Simulation summary

* rhombohedral Na$_2$CdSnBr$_6$ (sodium cadmium tin bromide) in R3, neutral Br self-interstitial, 30-atom host supercell, chemical potentials taken from the elemental phases: SevenNet-l3i5+D3(BJ) (machine-learned potential) defect formation enthalpy ΔH$_f$ -0.16 eV
* tetragonal Cs$_2$PtH$_4$ (cesium platinum hydride) in P4$_2$/mnm, neutral vacancy on the Cs sublattice, 28-atom host supercell, chemical potentials taken from the elemental phases: PBEsol defect formation enthalpy ΔH$_f$ 3.85 eV
* tetragonal MgIr$_2$In intermetallic in P4/mmm, neutral Ir on the Mg site, 32-atom host supercell, chemical potentials taken from the elemental phases: PBEsol defect formation enthalpy ΔH$_f$ 1.96 eV
* InGa5P4As2 in Cm, neutral As-on-P antisite (site 3 of 4), 36-atom cell, from the pure elements: AM05 (remark: doubtful: it includes the strain energy of another functional's geometry) defect formation enthalpy ΔH$_f$ 0.12 eV
* hexagonal Sc$_3$ZnO (scandium zinc oxide) in P6$_3$/m, neutral C interstitial, 30-atom host supercell, chemical potentials taken from the elemental phases: PBEsol defect formation enthalpy ΔH$_f$ -0.22 eV
* rhombohedral BaZrP$_2$ (barium zirconium phosphide) in R$\bar{3}$m, neutral vacancy on the Zr sublattice, 28-atom host supercell, chemical potentials taken from the elemental phases: r2SCAN+SOC defect formation enthalpy ΔH$_f$ 7.68 eV
* trigonal TiHfTaSe$_6$ (titanium hafnium tantalum selenide) in P3m1, neutral Ta self-interstitial, 36-atom host supercell, chemical potentials taken from the elemental phases: HSE06+D3(BJ) (remark: doubtful: it includes the strain energy of another functional's geometry) defect formation enthalpy ΔH$_f$ -1.00 eV
* monoclinic NbSnPt$_2$S$_8$ (niobium tin platinum sulfide) in C2/m, neutral Pt on the S site (site 2 of 4), 24-atom host supercell, chemical potentials taken from the elemental phases: r2SCAN+rVV10 defect formation enthalpy ΔH$_f$ 1.49 eV
* monoclinic Zr$_3$Nb$_4$N$_7$ (zirconium niobium nitride) in Cm, neutral vacancy on the Nb sublattice (site 1 of 4), 42-atom host supercell, chemical potentials taken from the elemental phases: vdW-DF-cx (remark: doubtful: it includes the strain energy of another functional's geometry) defect formation enthalpy ΔH$_f$ 1.38 eV
* GaAlP2 in P21/m, neutral Ga-on-Al antisite, 32-atom cell, from the pure elements: BEEF-vdW (remark: doubtful: it includes the strain energy of another functional's geometry) defect formation enthalpy ΔH$_f$ 0.15 eV
* Cd3Zn4S7 in Cm, neutral S vacancy (site 4 of 7), 28-atom cell, from the pure elements: MS1 (remark: doubtful: it includes the strain energy of another functional's geometry) defect formation enthalpy ΔH$_f$ 2.33 eV
* Mo2SSeTe2, neutral Se vacancy in a sheet, 36-atom cell, from the pure elements: PBEsol defect formation enthalpy ΔH$_f$ 2.89 eV